Simulation summary

Calculations on the Rh(hfac)(CO)2/O2/H2 thermal ALD process for Rh on Rh(100) (doses: 10 Pa for 2 s then 100 Pa for 10 s then 100 Pa for 10 s, with 5 s purges, hfac: hexafluoroacetylacetonate) with a mean-field microkinetic model on rev-vdW-DF2 (worse than guessing on published processes) (remark: this model missed its lab check; the model has no sink for the precursor's carbon, so any that stays limits growth; saturation is unsure, as dense layers rebuild the surface; self-limited growth; the cycles swing, perhaps falsely, and their mean is taken) yield a net Rh growth per cycle (200 °C) of 2.1 atoms/nm².
With HSE06 on r2SCAN geometries, we obtain for a Zn atom (bonded to 3 O and 1 H; to 4 O without the defect; 1.89 Å from the defect) at an O vacancy holding two H (charge +2; as one H on metal and a hydroxyl; the missing O was bonded to 4 Zn; nearest metals Zn at 1.7 Å, Zn at 2.0 Å, Zn at 2.2 Å, Zn at 2.6 Å and In at 3.1 Å) in amorphous indium-zinc oxide (1:5 In:Zn) (remark: such values missed their lab check; a learned potential made the glass; includes a lasting rearrangement of the glass) a quadrupole coupling C_Q of ⁶⁷Zn of 27.7 MHz.
With r2SCAN ΔSCF, we obtain for an O atom (neighbours Ga at 1.86 Å (which has 4 O), Zn at 1.98 Å (4 O), Zn at 2.00 Å (5 O)) in amorphous gallium-zinc oxide (2:1 Ga:Zn) (quenched structure 3, no defects) (remark: not checked against measurements; a learned potential made the glass) a core-level O 1s binding-energy shift (relative to its element's mean in the defect-free film) of -0.81 eV.
Calculations on a single W adatom on the Al(111) surface alloy with 25 at.% Pt in the outermost layer with r2SCAN+rVV10 (remark: the added element's arrangement is assumed) yield a distance to the nearest Al atom (at the easiest hop's saddle) of 2.47 Å, a height above the clean surface's outermost atom (at the easiest hop's saddle) of 1.89 Å and a magnitude of its Hirshfeld spin moment (at the easiest hop's saddle) of 2.47 μB.
Calculations on an In atom (in C2H6InO; bonded to O and C, and to 2 O of the surface) of the adsorbed product of the step O-InEt2* + H2O → O-InEt(OH)* + C2H6 (earlier: InEt3 binds at O-H and loses Et as C2H6) on hydroxylated wurtzite ZnO(0001), with 5.6 bridging OH per nm² (coverage 0.92 per nm²) with r2SCAN ΔSCF on r2SCAN+rVV10 geometries (remark: not checked against measurements; the slab has an unscreened polarization field; the product may have lower forms) yield a core-level In 3d5/2 binding-energy shift (relative to In bonded to 3 C in gaseous InEt3) of -2.38 eV, an initial-state part of the In 3d5/2 shift (relative to In bonded to 3 C in gaseous InEt3) of -1.38 eV and a final-state (screening) part of the In 3d5/2 shift (relative to In bonded to 3 C in gaseous InEt3) of -1.00 eV.
With LAK + defect scattering theory, we obtain for O at a vacancy of Al near Al on Zr's site in ZrAl in Cmcm, #63 (remark: not checked against measurements; may depend on the cell's size) a residual resistivity in the dilute limit (averaged over directions) of 78.2 μΩ cm per at.%.
With r2SCAN on PBEsol geometries, we obtain for a random distribution of W on the Ir sublattice of Ir in Fm-3m, #225 (2.9 defects per 100 lattice sites) a rough share of the projected density of states at the Fermi level (on Ir) of 98 % and a rough share of the projected density of states at the Fermi level (on W) of 2 %.
Calculations on the aqueous conversion of [Ba(HO2)(H2O)8]⁺ (capped square antiprismatic, singlet, ligand bound by 1 OH, protonated at coordinated O) to [Ba(HO2)(H2O)8]⁺ (capped square antiprismatic, singlet, ligand bound by 1 O, protonated at O) (ligand, in any protonation state: peroxide) with LC-ωPBE-D3(BJ)/SMD//B3LYP-D4 with no outer waters (remark: not checked against measurements) yield a standard Gibbs energy change at 25 °C of 4.7 kJ/mol.